LaMoO4 (Cmcm, no. 63), at 600 K
functional: r2SCAN+U
κ_L along a in a single 100 nm grain: 3.8 W m⁻¹ K⁻¹
κ_L along b in a single 100 nm grain: 1.3 W m⁻¹ K⁻¹
κ_L along c in a single 100 nm grain: 1.8 W m⁻¹ K⁻¹

Sr3Mo2N6 (Imm2, no. 44), hole carriers
functional: HSE06 + SOC
thermopower at 900 K for a doping level of 1e+18 cm⁻³: 763 uV/K
thermopower at 900 K for a doping level of 1e+19 cm⁻³: 564 uV/K
thermopower at 900 K for a doping level of 1e+20 cm⁻³: 366 uV/K
thermopower at 900 K for a doping level of 1e+21 cm⁻³: 176 uV/K